[DFT-PBEsol] P diffusion along the coincidence interface of Ru(0001) with Si-terminated 3C-SiC(111), 4:3 surface unit cells, twist angle 30°, in-plane strain in SiC of 1.4% and 1.4% (remark: the same calculation in r2SCAN missed its lab check; an idealized interface): activation energy for migration of the P–vacancy pair on Ru sites along [21̄1̄0] = 1.15 eV, activation energy for migration of the P–vacancy pair on Ru sites along [011̄0] = 1.15 eV, E_m^[21̄1̄0] (P interstitial/interstitialcy) = 0.93 eV, E_m^[011̄0] (P interstitial/interstitialcy) = 0.93 eV